| crystal | space group | case | functional | remark | result |
|---|---|---|---|---|---|
| Mn2ZnC | P63/mmc | (10-10) surface, 4.9 Å film | r2SCAN | - | total magnetic moment per atom 1.58 μB per atom |
| F2NP | Cmc21, No. 36 | point defect Sn_{P}, site fraction 1/8 | rVV10 | - | calculated widest band gap in the vicinity of the Fermi level 3.336 eV; calculated E_LUMO − E_HOMO 0.025 eV |
| Al6AsN5 | P31m | - | PBEsol | - | average volume per atom 11.9 Å³ per atom |
| Mg2Zn2SSeTe2 | P-4 | - | PBEsol | - | average volume per atom 26.1 Å³ per atom |
| (010) IrNb8 surface | Fmmm, No. 69 | 9.7 Å thick layer | LDA | doubtful: it includes the strain energy of another functional's geometry | surface energy per unit area 3.26 J/m^2 |
| Al2Ga5Sb7 | P1, No. 1 | point defect Pb_{Ga} (site 1 of 3), site fraction 1/10 | r2SCAN | - | substitution energy 1.28 eV |
| tantalum diboride (TaB2) | P-3m1, No. 164 | point defect Mg_{Ta}, site fraction 1/18 | PET-OMat-S (machine-learned potential) | - | substitution energy 0.63 eV |
| Hf3Zn2 | P4/mmm | (110) surface, 4.6 Å film | HSE06 | - | average DOS within approximately ±0.2 eV of the Fermi level 0.618 states/eV per atom |
| Pd14ZnAs | Amm2 | Rh substituting for Pd (site 1 of 7), 1 in 28 | PBEsol | - | average DOS within approximately ±0.4 eV of the Fermi level 1.203 states/eV per atom |
| AgCa5Pd4 | P4/mmm, No. 123 | - | PBEsol | - | average volume per atom 21.5 Å³ per atom |
| BrO4Rb | Pnma, No. 62 | point defect V_{Br}^0, supercell of 48 atoms | PBEsol | - | cell spin magnetic moment 3 μB; maximum atom-resolved spin moment 0.530 μB |
| Au6GaMg5 | C2/m, No. 12 | point defect V_{Au}^0 (next to 6 Au, 2 Ga and 6 Mg), supercell of 24 atoms | r2SCAN | doubtful | average DOS within approximately ±0.4 eV of the Fermi level 0.318 states/eV per atom |
| Ba3FeN3 | P63/m, No. 176 | point defect P_{N}, site fraction 1/12 | PBEsol | - | average DOS within approximately ±0.4 eV of the Fermi level 0.396 states/eV per atom; cell spin magnetic moment 0.085 μB; maximum atom-resolved spin moment 1.401 μB |
| BaCaTe4 | P4/nbm | (100) surface, 6.9 Å film | PBEsol | - | electron affinity 3.83 eV |
| AlCoCuRu | F-43m, No. 216 | - | PBEsol | - | unit-cell edge length a 5.785 Å; ρ 8.595 g/cc; mean nearest-neighbor separation 2.505 Å; min. internuclear distance 2.505 Å |
| TaCo4Al3 | I4/mmm | (100) surface, 8.2 Å film | r2SCAN+rVV10 | - | work function 4.73 eV |
| (10-10) As2PdY2 surface | P63mc, No. 186 | 3.7 Å thick layer | PBEsol | - | average DOS within approximately ±0.2 eV of the Fermi level 0.316 states/eV per atom |
| Ru | Fm-3m | - | r2SCAN | - | average DOS within approximately ±0.2 eV of the Fermi level 1.035 states/eV per atom; Fermi velocity averaged over the Fermi surface 7.098 10⁵ m/s |
| Al5Cu2Ni2Ru | - | (110) surface slab, ≈8-Å-thick layer with the outermost Al substituted by Pt, indices in the ordered crystal's lattice basis | optB88-vdW | - | work function 5.28 eV |
| (010) Al6Co5Fe surface | Cmmm, No. 65 | 18.0 Å thick layer | r2SCAN-L | - | work function 4.78 eV |
| La6RhTe2 | P31m, No. 157 | - | r2SCAN | - | unit-cell edge length a 8.862 Å; lattice parameter c 4.079 Å |
| zirconium pentatelluride (ZrTe5) | Cmcm, No. 63 | point defect Sn_{Zr}, site fraction 1/6 | r2SCAN+D3(BJ) | doubtful | substitution energy 4.37 eV |
| (10-11) CTi4 surface | R-3m, No. 166 | 10.3 Å thick layer | MS1 | - | calculated band gap Eg 0.00 eV |
| MgYPd5AsP | P4mm | - | r2SCAN | - | speed of sound (shear waves, polycrystal) 2.284 km/s; elastic-constant Debye temperature TD 301.2 K |